Calculated properties

DFT-r2SCAN run on trigonal Ta3W4Mo2 intermetallic (P-3m1), neutral tantalum on the tungsten site (next to 3 Mo, 4 Ta and 1 W), 36-atom host supercell finished: near-Fermi-level density of states (DOS, window half-width ≈ 0.4 eV) = 0.529 states/eV per atom
DFT-HSE06 run on orthorhombic tantalum aluminum silicide Ta5AlSi2 (Fmmm), indium replacing aluminum, 1 out of 4 finished: near-Fermi-level density of states (DOS, window half-width ≈ 0.4 eV) = 0.212 states/eV per atom
WC run on tetragonal Ta4FeCu intermetallic (P4/mcc) finished: near-Fermi-level density of states (DOS, window half-width ≈ 0.4 eV) = 1.104 states/eV per atom
SOGGA run on ScNi2Ag (P4/mmm), Ti substituting for Sc, 1 in 8 finished: near-Fermi-level density of states (DOS, window half-width ≈ 0.4 eV) = 0.593 states/eV per atom
vdW-DF2 run on cubic yttrium rhodium antimonide YRhSb (F-43m), lutetium replacing yttrium, 1 out of 8 finished: near-Fermi-level density of states (DOS, window half-width ≈ 0.4 eV) = 0.937 states/eV per atom
DFT-r2SCAN run on tetragonal perovskite monostrontium ruthenate (I4/mcm), silicon replacing oxygen (6-fold site), 1 out of 24 finished: near-Fermi-level density of states (DOS, window half-width ≈ 0.4 eV) = 0.270 states/eV per atom, spin polarisation in the vicinity of the Fermi level = -79.54 %, total magnetic moment per cell = 14.04 μB, largest on-site spin moment = 1.285 μB
BEEF-vdW run on WSnS2Se2, sheet finished: near-Fermi-level density of states (DOS, window half-width ≈ 0.4 eV) = 0.365 states/eV per atom
r2SCAN+rVV10 run on Ti2ZnN MAX phase, lead replacing titanium, 1 out of 16 finished: near-Fermi-level density of states (DOS, window half-width ≈ 0.4 eV) = 0.455 states/eV per atom